{"compound": "CsNiCuP2", "space_group": "P4/nmm", "method": "DFT (r2SCAN)", "B0 [GPa]": 43}
{"compound": "PbPt2GaAl3O11", "space_group": "P63mc", "method": "DFT (r2SCAN)", "B0 [GPa]": 175}
{"compound": "Ag2SiS3", "space_group": "Cmc21", "method": "DFT (r2SCAN)", "B0 [GPa]": 57}
{"compound": "MoON", "space_group": "I41md", "method": "DFT (r2SCAN)", "B0 [GPa]": 211}